Computed values

formula, symmetry, system, functional, remark, energy relative to the ferromagnetic start [meV per Fe atom]
trigonal Zr4Fe6AlSb, "P-3m1, no. 164", ↑↓↑↓ spin stacking of (0001) planes, LAK, doubtful: it includes the strain energy of another functional's geometry, -6.88
FePd2Pt, Fmmm, spins alternating (010) planes, BLYP, doubtful: it includes the strain energy of another functional's geometry, 108.8
hexagonal HfFe6Ge6, "P6/mmm, no. 191", spin polarization neglected, GGA-PBEsol, -, 138.0
Fe3Sn, P63/mmc, no spin, RPBE, doubtful: it includes the strain energy of another functional's geometry, 627.5
C2/c FeSiO3 clinopyroxene, -, spin polarization neglected, LDA+U, doubtful: it includes the strain energy of another functional's geometry, 2460
L12 Fe3Ga, Pm-3m, spins alternating (111) planes, DFT-LDA, doubtful: it includes the strain energy of another functional's geometry, 92.35
gamma′-Fe4C, -, spin polarization neglected, revPBE, doubtful: it includes the strain energy of another functional's geometry, 337.6
Fe6GaSb, P-6m2, spins alternating (0001) planes, DFT-LDA, doubtful: it includes the strain energy of another functional's geometry, 92.93
orthorhombic Pb2FeNbO6, "Pmm2, no. 25", spin polarization neglected, LDA+U, -, 2022
cubic BaFeO3, Pm-3m, no spin, revPBE, doubtful: it includes the strain energy of another functional's geometry, 1139
Fe6GaBi, P-6m2, spins alternating (0001) planes, GGA-PBE, doubtful: it includes the strain energy of another functional's geometry, 163.3
orthorhombic FeNbO4, "Cmmm, no. 65", spin polarization neglected, DFT-LDA, -, -111.9
hexagonal SnFe3Ge2, "P-6m2, no. 187", spin polarization neglected, GGA-PBEsol, -, 262.3
rhombohedral SbFeO3, "R3c, no. 161", spin polarization neglected, r²SCAN, doubtful: it includes the strain energy of another functional's geometry, 548.0
tetragonal SrLaFe2O6, "P4/mmm, no. 123", ↑↓↑↓ spin stacking of (001) planes, GGA-PBE, doubtful, 102.4
W2Fe4ZnSn, R-3m, no spin, GGA-PBE, -, 76.63